crystal	case	theory	remark	highest Γ-point phonon frequency [cm^-1]
CsCl-type CoAl	+2.4% shear strain between [110] and [001]	HSE06	without LO-TO splitting	360